Q: What does HSE06 give for Mg₂SnPbS₂Se₂ (Cm)?
A: The computed energy gap is 1.55 eV.

Task: estimate the r2SCAN+SOC result for BeCdGe₂Bi₄ (I4̄).
Answer: electronic DOS in a window of about ±0.2 eV centered on the Fermi energy 0.127 states/eV per atom

Q: What does r2SCAN+D3(BJ) give for CdSnO3 (P21/m) (-0.75% uniaxial strain along [010])?
A: The strain energy is 0.476 meV/atom and the uniaxial stress σ (positive in tension) is -1.372 GPa.

Q: What does r²SCAN give for VPd2 (Immm) (-0.8% uniaxial strain along [001])?
A: The lowest optical phonon frequency at Γ (imaginary shown as negative) is 137.1 cm^-1.

Task: estimate the MVS result for TaMo₃ (Immm) (strained +3% in shear between [010] and [001]).
Answer: electronic DOS in a window of about ±0.2 eV centered on the Fermi energy 0.436 states/eV per atom and avg. Fermi velocity v_F 7.388 10⁵ m/s

Q: What does r2SCAN+SOC give for ZrMoC₂ (R3m)?
A: The V/N is 11.7 A^3/atom.

Task: estimate the vdW-DF3-opt1 result for In₂AlSb₃ (Cm).
Answer: electronic DOS in a window of about ±0.2 eV centered on the Fermi energy 0.416 states/eV per atom

Task: estimate the rev-vdW-DF2 result for GaBNP (P3m1) ((101̄0) biaxial strain, ε = -1.5%).
Answer: strain energy 7.290 meV/atom and average in-plane stress (tensile positive) -6.504 GPa